Calculated properties

Compound, Space group, Case, Functional, Remark, Result
triclinic Ti5Mo, P-1, "neutral vacancy on the titanium sublattice (V_Ti) (13-fold site), periodic cell with 36 atoms", DFT-PBEsol, -, density of electronic states g(E) within roughly 0.4 eV on either side of the Fermi level 1.325 states/eV per atom
HfPdSi2, Pmc21, "(010) surface, 7.0 Å film", DFT-PBEsol, -, γ_surf 2.61 J/m^2
hexagonal La2PdNiSb2(11-20), P-6m2, thickness t = 4.5 Å, DFT (r2SCAN), -, IP 3.98 eV
FrZnBi, -, "(11-20) film, about 9 Å thick, with P for the outermost Bi", BEEF-vdW, -, IP 3.39 eV
MgCd2Zn5O8, Pm, "neutral Cd vacancy (site 1 of 2), 32-atom cell, from the pure elements", AM05, doubtful: it includes the strain energy of another functional's geometry, energy of formation 4.67 eV
orthorhombic BaSr2RhO5, Immm, -, PET-OMat-S (machine-learned potential), -, mean atomic volume 15.5 Å3/atom
trigonal ordered CdS0.5Se0.5(11-20), P3m1, thickness t = 6.3 Å, HSE06@PBE, -, IP 6.54 eV
monoclinic Pt4Ni5(110), C2/m, thickness t = 10.0 Å, hybrid DFT (HSE06), -, theoretical electronic band gap 0.00 eV
monoclinic Mg6Hg4SeSTe8, Pm, -, DFT-PBEsol, -, longitudinal wave speed c_L in a polycrystal 3.242 km s⁻¹; v_t (polycrystal) 1.545 km s⁻¹; θ_D from the mean sound velocity 163.1 K
tetragonal In5AlSb6, P-4m2, -, DFT-PBEsol, -, theoretical highest occupied to lowest unoccupied eigenvalue gap 0.024 eV
tetragonal Fe9Co2Pt, P4/mmm, "neutral vacancy on the cobalt sublattice (V_Co), 24-atom host supercell, chemical potentials taken from the elemental phases", optB88-vdW, doubtful: it includes the strain energy of another functional's geometry, energy of formation 1.95 eV
tetragonal Rh3Cu, I4/mmm, -, HSE03, -, density of electronic states g(E) within roughly 0.4 eV on either side of the Fermi level 0.831 states/eV per atom
BaTiRhP2, I-4m2, "(100) surface, 5.9 Å film", DFT (r2SCAN), -, vacuum work function 3.75 eV
orthorhombic Ca2HFBrCl, I212121, -, r2SCAN+D3(BJ), -, conduction-band effective mass 0.66 mₑ
monoclinic ordered Na0.25Li0.75N3, C2/m, -, r2SCAN+D3(BJ), doubtful: it includes the strain energy of another functional's geometry, mixing energy relative to LiN3 and NaN3 in the C2/m structure 10.71 meV/atom
orthorhombic CrRu2(100), Pnma, thickness t = 7.7 Å, DFT-PBEsol, -, γ_surf 3.31 J/m^2